{"formula": "gas-phase protonolysis SiF(CH3)2(N(CH3)2) + HF → SiF2(CH3)(N(CH3)2) + CH4", "xc": "PW6B95-D3(BJ)//ωB97X-D3(BJ)", "298 K reaction enthalpy [kJ/mol]": -159.7}
{"formula": "gas-phase silylation Mo((CH3)3CN)2Cl2 + SiH4 → Mo((CH3)3CN)2(SiH3)Cl + HCl", "xc": "PBE0-D3(BJ)//ωB97X-D3(BJ)", "remark": "not checked against measurements", "298 K reaction enthalpy [kJ/mol]": 91.0}
{"formula": "homogeneous gas-phase silylation step WO2Cl2 + Si2Cl6 → WO2(SiCl3)Cl + SiCl4", "xc": "PW6B95-D3(BJ)//ωB97X-D3(BJ)", "remark": "not checked against measurements", "298 K reaction enthalpy [kJ/mol]": 32.6}
{"formula": "the gas-phase protolysis Hf(N(CH3)2)4 + CH3OH → Hf(N(CH3)2)3(CH3O) + HN(CH3)2", "xc": "PBE0-D3(BJ)//ωB97X-D3(BJ)", "remark": "the same calculation in ωB97M-V missed its lab check on transition metals' reaction enthalpies", "298 K reaction enthalpy [kJ/mol]": -67.7}
{"formula": "protonolysis reaction MoBr4(g) + HCOOH(g) → Mo(HCOO)Br3(g) + HBr(g)", "xc": "CCSD(T)//ωB97X-D3(BJ)", "remark": "the same calculation in ωB97M-V missed its lab check on transition metals' reaction enthalpies", "298 K reaction enthalpy [kJ/mol]": 19.1}
{"formula": "protonolysis reaction TaH(CH3)3Cl(g) + H2(g) → TaH2(CH3)3(g) + HCl(g)", "xc": "ωB97M-V//ωB97X-D3(BJ)", "remark": "this method missed its lab check on transition metals' reaction enthalpies", "298 K reaction enthalpy [kJ/mol]": 164.5, "Gibbs free energy change for the reaction at 100 °C and 1 bar [kJ/mol]": 149.4, "Gibbs free energy change for the reaction at 200 °C and 1 bar [kJ/mol]": 145.8, "Gibbs free energy change for the reaction at 300 °C and 1 bar [kJ/mol]": 142.3, "Gibbs free energy change for the reaction at 400 °C and 1 bar [kJ/mol]": 139.0}
{"formula": "gas-phase ligand exchange between NbCl5 and Ga(CH3)3 to form Nb(CH3)Cl4 and Ga(CH3)2Cl", "xc": "r2SCAN-D4//ωB97X-D3(BJ)", "remark": "not checked against measurements", "298 K reaction enthalpy [kJ/mol]": -25.8}
{"formula": "protonolysis reaction ScBr3 + HN(CH3)2 → Sc(N(CH3)2)Br2 + HBr in the gas phase", "xc": "ωB97M-V//ωB97X-D3(BJ)", "remark": "this method missed its lab check on transition metals' reaction enthalpies", "298 K reaction enthalpy [kJ/mol]": 75.4, "Gibbs free energy change for the reaction at 100 °C and 1 bar [kJ/mol]": 80.6, "Gibbs free energy change for the reaction at 200 °C and 1 bar [kJ/mol]": 82.0, "Gibbs free energy change for the reaction at 300 °C and 1 bar [kJ/mol]": 83.3, "Gibbs free energy change for the reaction at 400 °C and 1 bar [kJ/mol]": 84.5}
{"formula": "gas-phase ligand exchange between W(CH3)6 and Si2H6 to form WH(CH3)5 and CH3SiH2SiH3", "xc": "r2SCAN-D4//ωB97X-D3(BJ)", "remark": "not checked against measurements", "298 K reaction enthalpy [kJ/mol]": -44.0}
{"formula": "vapor-phase oxidative addition of HF at the metal center of Ru(dmbd)(CO)2 leading to RuH(dmbd)F(CO)2", "case": "dmbd: 2,3-dimethylbutadiene", "xc": "PBE0-D3(BJ)//ωB97X-D3(BJ)", "remark": "the same calculation in ωB97M-V missed its lab check on transition metals' reaction enthalpies", "298 K reaction enthalpy [kJ/mol]": -20.2}
{"formula": "oxidative addition reaction Ir(acac)(CO)2 + GeH4 → IrH(GeH3)(acac)(CO)2 in the gas phase", "case": "acac: acetylacetonate", "xc": "PW6B95-D3(BJ)//ωB97X-D3(BJ)", "remark": "the same calculation in ωB97M-V missed its lab check on transition metals' reaction enthalpies", "298 K reaction enthalpy [kJ/mol]": -21.4}
{"formula": "the gas-phase ligand exchange ReF6 + AlI3 → ReF5I + AlFI2", "xc": "PW6B95-D3(BJ)//ωB97X-D3(BJ)", "remark": "not checked against measurements; strong spin-orbit coupling is left out", "298 K reaction enthalpy [kJ/mol]": -28.1}
{"formula": "gas-phase protolysis Pt(MeCp)(CH3)3 + PH3 → Pt(CH3)3(PH2) + MeCpH", "case": "MeCpH: 1-methylcyclopentadiene", "xc": "r2SCAN-D4//ωB97X-D3(BJ)", "remark": "the same calculation in ωB97M-V missed its lab check on transition metals' reaction enthalpies; a species has a lower, rearranged form", "298 K reaction enthalpy [kJ/mol]": 107.9}
{"formula": "Nb(N(CH3)2)5(g) + H(g) → Nb(CH3NCH2)(N(CH3)2)4(g) + H2(g)", "xc": "ωB97M-V//ωB97X-D3(BJ)", "remark": "this method missed its lab check on transition metals' reaction enthalpies", "298 K reaction enthalpy [kJ/mol]": -121.7, "Gibbs free energy change for the reaction at 100 °C and 1 bar [kJ/mol]": -139.1, "Gibbs free energy change for the reaction at 200 °C and 1 bar [kJ/mol]": -142.9, "Gibbs free energy change for the reaction at 300 °C and 1 bar [kJ/mol]": -146.6, "Gibbs free energy change for the reaction at 400 °C and 1 bar [kJ/mol]": -150.1}
{"formula": "abstraction AlH(CH3)2(g) + Br(g) → Al(CH3)2(g) + HBr(g)", "xc": "PBE0-D3(BJ)//ωB97X-D3(BJ)", "298 K reaction enthalpy [kJ/mol]": -21.3}
{"formula": "gas-phase ligand exchange between WO2(CH3)Cl and Al(CH3)3 to form WO2(CH3)2 and Al(CH3)2Cl", "xc": "PBE0-D3(BJ)//ωB97X-D3(BJ)", "remark": "not checked against measurements", "298 K reaction enthalpy [kJ/mol]": -33.7}